First-principles data

| crystal | case | method | remark | result |
|---|---|---|---|---|
| amorphous Ga-Zn oxide (Ga:Zn = 5:1) | Ga atom (neighbours O at 1.88, 1.92, 2.00, 2.01 and 2.03 Å; nearest metal Ga at 2.85 Å; 4.36 Å from the defect) at an O vacancy holding two H (charge +1; as H2; the missing O was bonded to 3 Ga; nearest metals Ga at 1.7 Å, Ga at 2.6 Å, Ga at 2.8 Å, Ga at 2.9 Å and Ga at 3.4 Å) | LAK on r²SCAN geometries | a learned potential made the glass; this form is never the stable one in HSE06 | N_s↑ − N_s↓ in the atom's PAW sphere 0.004 electrons; atomic p spin population (PAW sphere) 0.003 electrons; atomic d spin population ρ_d within the PAW radius 0.001 electrons |
| low-density amorphous InGaZnO4 (4.75 g/cm³) | In atom (neighbours O at 2.02, 2.04, 2.16, 2.21 and 2.41 Å; nearest metal Ga at 3.11 Å; 4.9 Å from the defect) at an O vacancy (charge +1; the missing O was bonded to 1 In and 3 Zn; nearest metals In at 2.1 Å, Zn at 2.1 Å, Zn at 2.4 Å, Zn at 3.0 Å and Zn at 3.1 Å) | HSE06 on r²SCAN geometries | a learned potential made the glass; it may ionize in a larger cell; this form is never the stable one in HSE06 | N_s↑ − N_s↓ in the atom's PAW sphere 0.004 electrons; atomic p spin population (PAW sphere) 0.003 electrons; atomic d spin population ρ_d within the PAW radius 0.001 electrons |
| amorphous InGaZnO_x (In/Ga/Zn molar ratio 2/3/1) | O atom (neighbours Ga at 1.82 Å (which has 3 O), In at 2.10 Å (6 O), In at 2.28 Å (5 O); 3.13 Å from the defect) at an O vacancy (charge +1; the missing O was bonded to 2 In and 1 Ga; nearest metals Ga at 1.6 Å, In at 2.5 Å, In at 2.6 Å, Zn at 2.9 Å and Ga at 2.9 Å) | HSE06 on r²SCAN geometries | a learned potential made the glass; this form is never the stable one in HSE06 | N_s↑ − N_s↓ in the atom's PAW sphere 0.007 electrons; atomic p spin population (PAW sphere) 0.064 electrons |
| indium gallium oxide (amorphous, 1 In per 1 Ga) | In atom (neighbours O at 2.10, 2.19, 2.23, 2.27, 2.31, 2.49 and 2.62 Å; nearest metal Ga at 3.13 Å; 4.01 Å from the defect) at an O vacancy (charge +1; the missing O was bonded to 2 In and 1 Ga; nearest metals Ga at 2.0 Å, In at 2.1 Å, In at 2.2 Å, Ga at 3.7 Å and In at 3.7 Å) | LAK on r²SCAN geometries | a learned potential made the glass; this form is never the stable one in HSE06 | N_s↑ − N_s↓ in the atom's PAW sphere 0.003 electrons; atomic p spin population (PAW sphere) 0.000 electrons; atomic d spin population ρ_d within the PAW radius 0.000 electrons |
| amorphous InGaZnO_x (In/Ga/Zn molar ratio 1/3/2) | Ga atom (neighbours O at 1.82, 1.83 and 1.84 Å; nearest metal Ga at 2.67 Å; 1.9 Å from the defect) with the most spin in its sphere at an O vacancy (charge +1; the missing O was bonded to 2 Ga and 1 Zn; nearest metals Ga at 1.9 Å, Ga at 1.9 Å, Zn at 2.8 Å, Ga at 3.2 Å and Ga at 3.3 Å) | LAK on r²SCAN geometries | a learned potential made the glass; this form is never the stable one in HSE06 | N_s↑ − N_s↓ in the atom's PAW sphere 0.055 electrons; atomic p spin population (PAW sphere) 0.093 electrons; atomic d spin population ρ_d within the PAW radius 0.014 electrons |
| amorphous InGaZnO_x (In/Ga/Zn molar ratio 1/4/1) | Ga atom (neighbours O at 1.84, 1.85, 1.86 and 1.90 Å; nearest metal Ga at 3.13 Å; 3.4 Å from the defect) at interstitial H (charge 0; as a hydroxyl; nearest metals Ga at 2.1 Å, Ga at 2.4 Å, Zn at 2.4 Å, Ga at 2.6 Å and Ga at 3.3 Å) | HSE06 on r²SCAN geometries | a learned potential made the glass; it may ionize in a larger cell; this form is never the stable one in HSE06 | N_s↑ − N_s↓ in the atom's PAW sphere 0.002 electrons; atomic p spin population (PAW sphere) 0.000 electrons; atomic d spin population ρ_d within the PAW radius 0.000 electrons |
| gallium zinc oxide (amorphous, 1 Ga per 1 Zn) | Zn atom (neighbours O at 2.00, 2.13, 2.14 and 2.24 Å; nearest metal Zn at 2.81 Å; 1.55 Å from the defect) with the most spin in its sphere at an O vacancy (charge +1; the missing O was bonded to 1 Ga and 3 Zn; nearest metals Zn at 1.6 Å, Zn at 1.7 Å, Zn at 2.4 Å, Ga at 3.1 Å and Ga at 3.3 Å) | HSE06 on r²SCAN geometries | a learned potential made the glass; this form is never the stable one in HSE06 | N_s↑ − N_s↓ in the atom's PAW sphere 0.079 electrons; atomic p spin population (PAW sphere) 0.056 electrons; atomic d spin population ρ_d within the PAW radius 0.006 electrons |
| amorphous In-Ga oxide (In:Ga = 1:5) | O atom (neighbours Ga at 1.84 Å (which has 4 O), Ga at 1.86 Å (4 O), In at 2.13 Å (5 O); 5.37 Å from the defect) at an O vacancy holding one H (charge 0; as H on metal; the missing O was bonded to 3 Ga; nearest metals Ga at 1.7 Å, Ga at 1.8 Å, Ga at 2.2 Å, Ga at 3.4 Å and Ga at 3.5 Å) | r2SCAN | a learned potential made the glass; it may ionize in a larger cell; this form is never the stable one in HSE06 | N_s↑ − N_s↓ in the atom's PAW sphere 0.013 electrons; atomic p spin population (PAW sphere) 0.044 electrons |